At the r²SCAN molecular dynamics level, the recoil ejection of F from the surface of initially bare monoclinic HfO2(-111), then modified (added HF: 1.5 per nm²) (kick along the outward normal to the F atom, which has 1 F-Hf bond to the surface and lies 0.07 Å below the highest atom, 1.31 nm² cell at 0 K) (remark: not checked against measurements) shows an estimated residual outward kinetic energy of F after escape, for a recoil energy of 8.455 eV of 0.61 eV and an estimated residual outward kinetic energy of F after escape, for a recoil energy of 10.46 eV of 2.55 eV.

According to r²SCAN molecular dynamics, the recoil ejection of F from the surface of surface-fluorinated monoclinic ZrO₂(1̄11) (F areal density 18.0 nm⁻²) (F knocked outward at 0° to the surface normal, no atom higher, 1 F-Zr bond to the substrate, 1.33 nm² supercell at 0 K) (remark: not checked against measurements) has an estimated residual outward kinetic energy of F after escape, for a recoil energy of 7.175 eV of 0.10 eV, an estimated residual outward kinetic energy of F after escape, for a recoil energy of 7.57 eV of 0.50 eV and an estimated residual outward kinetic energy of F after escape, for a recoil energy of 9.551 eV of 2.45 eV.